Task: estimate the r²SCAN+D3(BJ) result for a 2D sheet of ordered SnS1.6Se0.4 [C2/m, no. 12] (1-layer slab).
Answer: hole conductivity effective mass (directional harmonic mean) 0.422 m0